First-principles data

| crystal | space group | method | elastic Debye temperature [K] |
|---|---|---|---|
| trigonal BaO6PV | P312, #149 | PBEsol | 468.6 |
| rhombohedral ISbSr2 | R-3m, #166 | PBEsol | 173.8 |
| orthorhombic MoSi2Zr | Pmc2_1, #26 | PET-OMat-S (machine-learned potential) | 469.9 |
| orthorhombic I5Na2Rb3 | Immm, #71 | HISS | 121.5 |
| tetragonal Cr2In | I4/mmm, #139 | PBEsol | 441.2 |
| monoclinic BF5LiNa | C2/c, #15 | PET-MAD-S 1.6 (machine-learned potential) | 420.2 |
| rhombohedral Cl6In2PbZn | R3, #146 | PBEsol | 114.4 |
| monoclinic GaLa4PS2 | P2/m, #10 | PBEsol | 284.0 |